Task: estimate the r2SCAN result for germanium oxide (No. 87).
Answer: heat of formation -1.78 eV/atom
When GeO2 (phase not stated) is measured, the formation enthalpy is -538 kJ/mol (298 K).

Q: What does r2SCAN give for HfW2B3 (No. 62)?
A: The heat of formation is -0.57 eV/atom.